formula & symmetry & case & functional & remark & formation energy (E$_{F}$ = E$_{g}$/2) [eV] & lowest-formation-energy charge state at midgap [e] \\
\hline
GaAl$_{3}$P$_{4}$ & P$\bar{4}$3m & I substituting for P (I$_\text{P}$), an ordered alloy, with the pure elements as reservoirs & r2SCAN with HSE06 band edges & not converged with the cell's size; not checked against measurements & 2.04 & 2 \\